First-principles data

[PBE+D3(BJ)] BiSbS3 (space group R3m, rhombohedral), free-standing 2D crystal, 2 layers: cleavage energy = 0.35 J/m²
[GGA-PBEsol] RhPd, (110) film, about 8 Å thick ({100} on the underlying cubic axes), with Pt for the outermost Pd: vacuum work function = 5.50 eV
[r2SCAN meta-GGA] ThSiS (space group I4/mmm, tetragonal), point defect Ge_Si, 1 in 10: substitution energy = -0.26 eV
[GGA-PBEsol] Pb2K (space group Fd-3m, cubic), neutral point defect V_Pb, 24-atom cell, K-rich: formation enthalpy = 0.54 eV
[MACE-MPA-0 (machine-learned potential)] NiPdSi2 (space group Pmn21, orthorhombic), (100)-oriented surface, 6.8 Å film: surface energy σ = 1.53 J/m²
[GGA-PBE] chalcopyrite CdGeAs2, (110)-oriented surface, 6.4 Å film: EA = 4.61 eV
[DFT-LDA] MoTa3Se8 (space group Cm, monoclinic): E_form = -0.77 eV per atom
[r2SCAN meta-GGA] PtNi, (100)-oriented film, about 9 Å thick ({111} on the underlying cubic axes), with Ru for the outermost Pt (remark: doubtful): vacuum work function = 5.11 eV
[GGA-PBEsol] Al2KRbF8 (space group Cmmm, orthorhombic) (remark: doubtful: the cell and its end members may not have kept one structure): mixing energy relative to KAlF4 and RbAlF4 in the P4/mbm structure = 1.250 meV atom⁻¹
[PET-OMAD-S (machine-learned potential)] WGe2 (space group I4/mmm, tetragonal), (110)-oriented surface, 9.4 Å film: surface energy σ = 1.68 J/m²
[GGA-PBEsol] Si, (111)-oriented surface, 19.0 Å film, hydrogen-capped: EA = 3.76 eV
[PBE+D3] ZnMgO2 (space group P3m1, trigonal), point defect N_O (site 7 of 8), 4.17% N (remark: doubtful: the moment doesn't fit the electron count, so bands are partly filled on this k-mesh): total spin moment per cell = 0.840 μ_B, largest local spin magnetic moment μ_spin = 0.443 μ_B
[GGA-PBE] CdPtHf4 (space group C2/m, monoclinic), (100)-oriented surface, 5.8 Å film: vacuum work function = 3.85 eV
[DFT-LDA] VTiP2S6 (space group C2, monoclinic), free-standing 2D crystal, 2 layers (remark: doubtful): DOS near E_F (about ±0.2 eV) = 0.322 states/eV per atom, near-E_F spin polarization = -97.23 %, largest local spin magnetic moment μ_spin = 2.094 μ_B
[DFT-LDA] Fe3Mn3HfSi4Ge2 (space group P1, triclinic) (remark: not the ground state; doubtful: it includes the strain energy of another functional's geometry): mixing energy relative to HfMn3Fe3Ge6 and HfMn3Fe3Si6 in the P2 structure = -5.327 meV atom⁻¹
[BLYP] BiGaSr3Ba3O2 (space group P-4m2, tetragonal): DOS near E_F (about ±0.4 eV) = 0.305 states/eV per atom
[Stillinger-Weber (force field)] Zn8Cd2S8TeSe (space group Pm, monoclinic): shear modulus (VRH average) = 35.66 GPa, Young's modulus (Voigt–Reuss–Hill average) = 93.96 GPa, maximum zone-centre vibrational frequency of the computational cell = 452.8 1/cm, mixing energy relative to CdZn4S4Te and CdZn4S4Se in the R3m structure = 0.731 meV atom⁻¹
[MACE-MPA-0 (machine-learned potential)] La2NCl3 (space group Ibam), neutral N interstitial, 24-atom cell, from the pure elements: formation enthalpy = 0.74 eV
[PBE+D3] Sn2CdMgO6 (space group R3, rhombohedral), point defect In_Sn (site 2 of 2), 25% In (remark: doubtful): total spin moment per cell = 0.001 μ_B, largest local spin magnetic moment μ_spin = 0.000 μ_B
[DFT-LDA] VMoS2Se2 (space group P3m1, trigonal), neutral point defect S_Se (next to 3 Mo), 24-atom cell: DOS near E_F (about ±0.4 eV) = 0.412 states/eV per atom, near-E_F spin polarization = -1.70 %, total spin moment per cell = 0.347 μ_B, largest local spin magnetic moment μ_spin = 0.082 μ_B
[GGA-PBE] rock-salt ScN (space group Fm-3m), (001) surface, 9.0 Å film (remark: doubtful: the gap is so narrow that the bands may be crossed or inverted): computed E_gap = 0.08 eV; vs experiment: bulk ScN (Fm-3m): band gap 0.9 eV
[GGA-PBEsol] Mg2SiGeP4 (space group I-4, tetragonal) (remark: doubtful): average high-frequency dielectric constant = 9.295, polarization-averaged long-wavelength refractive index = 3.049
[PBE+D3(BJ)] NbAlAs2Br2 (space group Pm, monoclinic), free-standing 2D crystal, 2 layers (remark: doubtful): EA = 5.16 eV
[GGA-PBE] hcp Re (space group P63/mmc), (11-20) surface, 9.7 Å film: DOS near E_F (about ±0.2 eV) = 0.710 states/eV per atom